Computed values

Crystal	Symmetry	System	Theory	Remark	Volume [Å³/atom]
Ir3Co	I4/mmm	+1% uniaxial strain along [001]	LDA	doubtful	12.9